Calculated properties

We ran LAK on r²SCAN geometries on an In atom (bonded to 5 O; 2.78 Å from the defect) at an O vacancy holding one H (charge -1; as H on metal; the missing O was bonded to 1 In and 2 Ga; nearest metals Ga at 1.5 Å, In at 1.6 Å, Ga at 2.3 Å, Ga at 3.3 Å and In at 3.4 Å) in amorphous In-Ga oxide (In:Ga = 1:2) (remark: such values missed their lab check, which had only other elements; a learned potential made the glass; metals trap two of the electrons, and in HSE06 such forms are almost never as stable as charge +1) and found that its ¹¹⁵In quadrupolar coupling constant C_Q is -102 MHz.
We ran DD-r²SCAN on aluminum at the titanium position (Al_Ti) in rutile TiO2 (net spin 1 μB at charge 0 and 0 μB at charge -1) (remark: depends on the cell's size; such barriers missed their lab check, and real ones can be far lower) and found that its classical barrier for electron capture at charge state 0 (configuration-coordinate diagram) is 0.64 eV.
We ran PBEsol (partly with r²SCAN force constants) + T-matrix and Boltzmann transport on F on Te's site in ZnTe (space group F-43m) (charge +1, F relaxed off the site, no free-carrier scattering, 1e20 defects/cm³) (remark: the same calculation in r2SCAN missed its lab check on dopants that give free carriers; the defect's scattering is probably a little low) and found that its lattice contribution to the thermal conductivity at 200 K is 8.74 W/m-K, its lattice contribution to the thermal conductivity at 400 K is 5.64 W/m-K and its lattice contribution to the thermal conductivity at 600 K is 4.19 W/m-K.
We ran DD-r²SCAN + one-dimensional multiphonon theory with HSE06 coupling on a nitrogen–titanium defect pair (N_i–Ti_Hf) in monoclinic HfO2 (space group P21/c) (net spin 1 μB at charge +2 and 0 μB at charge +1) (remark: a lower electronic state was found; the host also self-traps holes; such values missed their lab check badly, and real capture can be far faster) and found that its direct multiphonon-emission cross section for valence-band hole capture at 300 K, q = +1 is 5.9e-18 cm².
When the reaction 1/3 [CuCl]3(g) + 1/2 H2(g) → Cu(s) + HCl(g) is calculated with r²SCAN+rVV10//rev-vdW-DF2 (remark: this method missed its lab check, putting depositions too far uphill), the reaction energy from total electronic energies is -0.34 eV, the ΔG_rxn (200 °C, each gas at 1 bar) is -0.40 eV, the ΔG_rxn (300 °C, each gas at 1 bar) is -0.42 eV and the ΔG_rxn (400 °C, each gas at 1 bar) is -0.43 eV.
We ran PBE0-D3(BJ)/SMD//B3LYP-D4 on SiCN etching by aqueous HF2⁻ plus NH4⁺ (cluster Si(CH3)3-NHSiH3, Si-N bond broken) (3 further explicit waters, etchant at 1 mol/L, its parts already together, direct path with no adduct) (remark: this method missed its lab check) and found that its G(reactant complex) − G(separated reactants) at 25 °C is 23.9 kJ mol⁻¹, its ΔG‡ relative to separated reactants (Si-F forming, Si-N breaking, 25 °C) is 67.2 kJ mol⁻¹ and its Gibbs energy ΔG of the post-reactive complex relative to the reactants at infinite separation (25 °C) is -8.4 kJ mol⁻¹.
When palladium at the tungsten position (Pd_W) in W2C (space group P-31m) (rich limits set by the pure elements or spontaneous vacancies, ignoring other compounds) is calculated with optB86b-vdW on r²SCAN geometries (remark: not checked against measurements), the defect formation energy of dissolved Pd, W-rich chemical potentials, bulk Pd reference is 1.13 eV and the defect formation energy of dissolved Pd, C-rich chemical potentials, bulk Pd reference is 1.05 eV.
When an uncharged 180° domain wall in a CuInP2S6-type monolayer of CuBiP2S6 (started between two rows of mobile ions, two walls per 2 cells) is calculated with DFT-PBEsol (remark: not checked against measurements; the wall may be at a saddle, and functionals differ widely), the wall line energy γ_DW (negative values indicate a preference for stripes) is 1.10 meV/Å and the peak polar displacement between the walls normalised to that of the uniformly polarised layer is 0.96.
We ran RPBE on rescaled r²SCAN geometries on (111) cleavage through a layer of interstitial B in CoSi2 (space group Fm-3m) (fluorite-type structure, 2.05 B per nm² or 1 per 4 primitive cells of the plane, neutral cell, cut between atomic planes 1.53 Å apart, with Si outermost on both sides) (remark: not checked against measurements; may depend on the slab's thickness) and found that its E_seg per B atom (bulk → relaxed cleavage surface, negative values weaken cohesion) is -1.12 eV, its relative shift of the relaxed separation work from the pure-crystal value is -13.6 % and its energy per unit cross-sectional area to cleave into two relaxed surfaces is 2.27 J m-2.
We ran DFT-r2SCAN on F on O's site in cubic Y2O3 (space group Ia-3) (net spin 0 μB at charge +1 and 1 μB at charge 0) (remark: such values missed their lab check) and found that its E(q = +1, R_eq of q = 0) − E(q = +1, R_eq of q = +1) is 1.32 eV, its HR factor, q = +1, starting at the q = 0 geometry is 36, its effective phonon energy at charge +1, +1/0 configuration coordinate is 32 meV and its effective phonon energy at charge 0, +1/0 configuration coordinate is 32 meV.
We ran rev-vdW-DF2 on atomic I adsorbed on Rh(111) precovered with 1.3 hfac per nm² (1.57 nm² cell, hfac: hexafluoroacetylacetonate) (remark: this method missed its lab check on clean surfaces) and found that its adsorbate binding energy (negative = attractive) is -3.48 eV.
When polar orthorhombic (Pca21) ZrO2 with Nd on 6.25% of the cation sites and compensating vacancies on 1.56% of the O sites ((001) film at 0% biaxial strain, one quasi-random Zr30Nd2O63 cell, lowest unconstrained path found for polarization reversal in 32 formula units) is calculated with r²SCAN+rVV10 (remark: 4f levels left out), the V/N_cation at the transition state is 34.56 Å^3 and the calculated band gap (at the transition state) is 3.9 eV.
When gaseous Rh(OH)3 (name: trihydroxorhodium) is calculated with G0W0@ωB97X-D3(BJ)//ωB97X-D3(BJ) (remark: not checked against measurements), the ionisation energy of occupied level 7, counted from the highest, degenerate levels grouped is 17.2 eV and the ionisation energy of occupied level 8, counted from the highest, degenerate levels grouped is 30.8 eV.
When the reaction TiCp2* + H* → Ti(Cp)* + CpH* on Si-terminated TiSi(210) (axes b < c < a) is calculated with rev-vdW-DF2 (remark: this method missed its lab check; the surface itself rearranges; the path may rise further; a lower minimum lies just before the saddle; only an estimate, as no saddle converged), the ΔE‡ from the separately adsorbed reactants is 1.44 eV.
We ran DFT-HSE06 on a silicon vacancy close to the Si(001)/Si4O5N2 interface (3.4 Å into the Si from interface 1, at a site bonded to 4 Si) (remark: one site in one model) and found that its integrated spin density in charge state -1 is 1 Bohr magnetons, its R_min(Si-Si) across the vacancy (charge -1) is 2.70 Å and its maximum Hirshfeld spin moment on a single atom (Si), charge state -1 is 0.48 Bohr magnetons.
We ran LAK on r²SCAN geometries on an H atom (of a hydroxyl; nearest O at 0.983 and 1.76 Å; its O has Zn at 1.94 Å (which has 4 O), Zn at 2.03 Å (4 O), Zn at 2.26 Å (4 O)) at interstitial H (charge +1; as a hydroxyl; nearest metals Zn at 2.2 Å, Zn at 2.4 Å, Zn at 2.4 Å, Zn at 2.7 Å and In at 2.7 Å) in non-crystalline In-Zn oxide of metal composition In:Zn = 1:5 (remark: such values missed their lab check, which had only other elements; a learned potential made the glass; includes a lasting rearrangement of the glass) and found that its C_Q (e²qQ/h) of ²H is 0.232 MHz and its quadrupolar asymmetry is 0.07.
We ran r²SCAN with a full core hole on an O atom (neighbours Ga at 1.95 Å (which has 5 O), Ga at 1.97 Å (5 O), Ga at 2.09 Å (5 O), Zn at 2.21 Å (5 O)) in non-crystalline Ga-Zn oxide of metal composition Ga:Zn = 5:1 (defect-free, quenched sample 1, 1 eV broadening, energy scale calibrated to ZnO's measured peak) (remark: such values missed their lab check; a learned potential made the glass) and found that its O K-edge absorption threshold (taken at a cross-section of 0.25 Mb) is 532.52 eV, its O K-edge absorption centroid position in the 528–548 eV window is 538.76 eV, its location of the 1st of 2 maxima in the O K-edge absorption cross-section is 533.8 eV and its position of the 2nd of 2 oxygen K-edge absorption peaks is 540.2 eV.
When a surface O atom (bonded to H and Ta, and to Al of the adsorbate; 0.7 Å below the adsorbate-free surface's top heavy atom; one of 2 alike) beside the adsorbed product of the step O-H* + O-AlMe(OiPr)* → (O)2Al(OiPr)* + CH4 (earlier: AlMe2(OiPr) monomer binds at O-H and loses Me as CH4) on a-Ta2O5 with OH coverage of 4.7 nm⁻² (coverage 0.79 per nm²) is calculated with HSE06 ΔSCF on r²SCAN+rVV10 geometries (remark: its lab check passed, but had no case like this; one small patch, and a learned potential made the glass; the surface is metastable, as it has a lower form; the product may have lower forms), the O 1s binding energy (referenced to the vacuum level of the adsorbate-free surface, calibrated to one measured line) is 537.78 eV and the binding energy offset of the oxygen 1s photoemission peak from the substrate's own peak is 2.47 eV.
We ran transition-state theory with Eckart tunneling on ωB97M-V//ωB97X-D3(BJ) on the gas-phase protolysis W(NH2)3F3 + NH3 → W(NH2)4F2 + HF (remark: this method missed its lab check on rates) and found that its common logarithm of the limiting high-pressure reaction probability per collision at 100 °C is -16.6, its common logarithm of the limiting high-pressure reaction probability per collision at 200 °C is -14.1, its common logarithm of the limiting high-pressure reaction probability per collision at 300 °C is -12.4 and its common logarithm of the limiting high-pressure reaction probability per collision at 400 °C is -11.3.
We ran r²SCAN+rVV10 on r²SCAN geometries on amorphous Ta2O5 with one added Ir atom (charge +1, Fermi level at mid-gap, mean over cells' lowest sites) (remark: not checked against measurements; a learned potential made the glass) and found that its E_sol (ref. bulk Ir) is 2.24 eV and its incorporation energy relative to an isolated Ir atom is -5.33 eV.
When a regular Si-Si bond near the interface of SiO2 on Si(001) (model 3) (1.6 Å into the Si from interface 1, total charge 0, reaction: Si-Si + H2S → Si-SH + H-Si) is calculated with HISS (remark: one path at one site in one model; an end point may not be fully relaxed; not checked against measurements), the E_IS relative to neutral site + H2S(g) is 0.94 eV.
When wurtzite-structure Zn0.67Mg0.33O with 4.17% of its cation sites occupied by Ca (stress-free, one quasi-random Zn30Mg16Ca2O48 cell, uniform polarization reversal through the layered hexagonal structure) is calculated with r²SCAN+rVV10, the mean anion shift relative to the cation sublattice is 1.182 Å and the average dynamical charge per anion along the switching path is -2.01 e.
We ran ωB97M-V/C-PCM//B3LYP-D4 on SiGe etching by aqueous HF2⁻ plus NH4⁺ (cluster SiH(GeH3)(OH)-GeH3, Si-Ge bond broken) (3 further explicit waters, etchant at 1 mol/L, its parts already together, associative path) (remark: this method missed its lab check) and found that its G(reactant complex) − G(separated reactants) at 25 °C is 31.4 kJ mol⁻¹, its relative Gibbs energy of TS1 (Si-F formation, 25 °C, separated reactants taken as zero) is 59.4 kJ mol⁻¹, its relative Gibbs energy of intermediate 1 (adduct, 25 °C, separated reactants = 0) is 41.3 kJ mol⁻¹, its Gibbs free energy change ΔG on going from the separated reactants to the second TS (Si–Ge scission) at 25 °C is 67.4 kJ mol⁻¹, its second-intermediate free energy referenced to the free reactants (bond broken, entering group bonded to the centre, 25 °C) is 44.0 kJ mol⁻¹ and its free energy at 25 °C of the third activated complex (3 hydrogen transfers) with the separated reactants taken as zero is 42.6 kJ mol⁻¹.
We ran harmonic transition-state theory on r²SCAN+rVV10//rev-vdW-DF2 on the ligand-loss step (cyclo[C(CHCH3)CHCHCHCH])Ir(COD)(ad) → cyclo[C(CHCH3)CHCHCHCH](ad) + Ir(COD)(ad) on the (211) facet of Ir (cod: 1,5-cyclooctadiene) (remark: the same calculation in rev-vdW-DF2 missed its lab check on barriers; an adsorbate's ring lies on the surface, and has nearly left its metal) and found that its log₁₀ of the forward rate constant k_f (s⁻¹) at 200 °C is 7.2, its log₁₀ of the forward rate constant k_f (s⁻¹) at 300 °C is 8.2 and its log₁₀ of the forward rate constant k_f (s⁻¹) at 400 °C is 8.9.